Simulation summary

crystal  space group  functional  calculated band gap [eV]
CdGaAsS  I2<sub>1</sub>2<sub>1</sub>2<sub>1</sub>  DFT-HSE06  1.47